Computed values

With r2SCAN+rVV10, we obtain for substitutional Zn on the Co site (next to 8 Co and 4 Cr) in Cr-Co compound CrCo3 in P4/mmm, no. 123 (substitution level 1/24) (remark: doubtful: it includes the strain energy of another functional's geometry) a substitution energy of -0.2 eV.
Calculations on substitutional Rh on the Co site in La-Co-Al compound LaCoAl in Pbcm, no. 57 (substitution level 1/8) with r2SCAN-L (remark: doubtful: it includes the strain energy of another functional's geometry) yield a substitution energy of -1.4 eV.
Calculations on substitutional In on the Sc site in scandium tin telluride (ScSnTe) in P4/nmm, no. 129 (substitution level 1/8) with PET-OMat-S (machine-learned potential) yield a substitution energy of 2.9 eV.
Calculations on substitutional Sn on the Ga site in GaAl3N3P in Cm, no. 8 (substitution level 1/4) with HSE06 (remark: doubtful: it includes the strain energy of another functional's geometry) yield a substitution energy of 1.5 eV.
With PET-OMAD-S+D3(BJ) (machine-learned potential), we obtain for substitutional Se on the S site (site 3 of 3) in AgHg2BS4 in Pmn21, no. 31 (substitution level 1/16) a substitution energy of 0.4 eV.
With SevenNet-l3i5 (machine-learned potential), we obtain for substitutional Cd on the Mg site (next to 3 In, 3 Ir, 4 Mg and 1 Ni) in Mg-Ir-Ni-In compound Mg4IrNiIn2 in P-6m2, no. 187 (substitution level 1/16) a substitution energy of 0.1 eV.
With vdW-DF2, we obtain for substitutional As on the Se site in YAgSSe in P21, no. 4 (substitution level 1/8) (remark: doubtful: it includes the strain energy of another functional's geometry) a substitution energy of 2.1 eV.
Calculations on substitutional Pd on the Mg site in anti-bixbyite trimagnesium dinitride (substitution level 1/24) with r2SCAN+D3(BJ) yield a substitution energy of 4.1 eV.
With r2SCAN+rVV10, we obtain for substitutional Au on the Pd site (4-fold site) in Pd2Si (dipalladium silicide) in P31m, no. 157 (substitution level 1/18) a substitution energy of 1.2 eV.
With PBEsol, we obtain for substitutional Re on the Ta site (site 2 of 2) in strontium tantalum vanadium oxide (SrTa2V2O11) in Cm, no. 8 (substitution level 1/4) a substitution energy of 5.3 eV.
Calculations on substitutional Ga on the Cd site in Cd2Zn2SSe3 in Amm2, no. 38 (substitution level 1/8) with r²SCAN yield a substitution energy of 1.2 eV.
With r2SCAN+D4, we obtain for substitutional N on the O site (next to 2 Cd, 2 Mg and 2 Zn) in magnesium cadmium zinc oxide (MgCdZn2O4) in Cmmm, no. 65 (substitution level 1/16) a substitution energy of 5.1 eV.
Calculations on substitutional Ir on the Sr site (9-fold site) in Ruddlesden–Popper Sr3Ti2O7 in I4/mmm, no. 139 (substitution level 1/12) with HSE06 yield a substitution energy of 8.1 eV.
Calculations on substitutional Sc on the Ti site in Mg-Ti-Ga compound Mg2TiGa in P4/mmm, no. 123 (substitution level 1/8) with PBEsol yield a substitution energy of -0.6 eV.
With MACE-MPA-0 (machine-learned potential), we obtain for Re substituting for Nb in D022 NbAl3 in I4/mmm (1 in 9) a substitution energy of 1.2 eV.
With BEEF-vdW, we obtain for substitutional N on the O site (site 2 of 5) in tantalum titanium oxide (TaTi5O12) in C2/m, no. 12 (substitution level 1/24) (remark: doubtful: it includes the strain energy of another functional's geometry) a substitution energy of 3.1 eV.
With PET-OMat-S (machine-learned potential), we obtain for substitutional Sb on the P site in BaGaP2O8 in P-3, no. 147 (substitution level 1/6) a substitution energy of 5.0 eV.
Calculations on Ge substituting for Sb (site 1 of 3) in In7AlAs5Sb3 in Pm (1 in 6) with HSE06 yield a substitution energy of 1.3 eV.
Calculations on S substituting for O in NaO in P63/mmc (1 in 16) with SevenNet-l3i5 (machine-learned potential) yield a substitution energy of 0.5 eV.
With LDA, we obtain for substitutional Au on the Sn site (site 2 of 4) in Pb2Sn4Se5Te in P3m1, no. 156 (substitution level 1/12) (remark: doubtful: it includes the strain energy of another functional's geometry) a substitution energy of 1.9 eV.
Calculations on substitutional N on the O site (site 1 of 2) in sodium lanthanum tantalum oxide (NaLa2TaO6) in R3, no. 146 (substitution level 1/24) with HSE06 yield a substitution energy of 5.6 eV.
With r²SCAN, we obtain for substitutional Bi on the Si site in hafnium platinum silicide (HfPtSi) in Pnma, no. 62 (substitution level 1/8) a substitution energy of 3.4 eV.
Calculations on substitutional P on the Te site in AgGaSeTe in I212121, no. 24 (substitution level 1/8) with PBEsol yield a substitution energy of 0.8 eV.
Calculations on substitutional Br on the Te site in Sb2Se2Te in R-3m, no. 166 (substitution level 1/7) with r2SCAN+D3(BJ) yield a substitution energy of -0.4 eV.
With HSE06, we obtain for substitutional Mn on the Cu site (site 1 of 2) in enargite-type copper(I) tetrathiophosphate (substitution level 1/12) (remark: doubtful: it includes the strain energy of another functional's geometry) a substitution energy of 0.3 eV.
With r²SCAN, we obtain for substitutional Ti on the Nb site (site 3 of 3) in Nb-Au compound Nb7Au in P4/mmm, no. 123 (substitution level 1/28) a substitution energy of -0.2 eV.
Calculations on substitutional Te on the Ga site in chalcopyrite copper gallium selenide in I-42d, no. 122 (substitution level 1/8) with HSE06 (remark: doubtful: it includes the strain energy of another functional's geometry) yield a substitution energy of 3.7 eV.
With r²SCAN, we obtain for substitutional Bi on the Ti site in γ-CuTi-type TiAg (substitution level 1/16) a substitution energy of 0.8 eV.
With MACE-MPA-0+D3(BJ) (machine-learned potential), we obtain for substitutional Nb on the Zn site in LiNbO3-type zinc tin trioxide in R3c, no. 161 (substitution level 1/8) a substitution energy of -0.5 eV.
Calculations on substitutional Pt on the Au site (site 3 of 4) in Pd-Au-Ag compound PdAu9Ag2 in P4/mmm, no. 123 (substitution level 1/36) with r2SCAN+SOC (remark: doubtful: it includes the strain energy of another functional's geometry) yield a substitution energy of 0.2 eV.
Calculations on substitutional Pb on the Ga site in D03 Fe3Ga (substitution level 1/8) with PBEsol yield a substitution energy of 2.4 eV.
Calculations on substitutional Ge on the Al site in Sc6Al2CN in I4/mmm, no. 139 (substitution level 1/6) with PBEsol yield a substitution energy of -0.9 eV.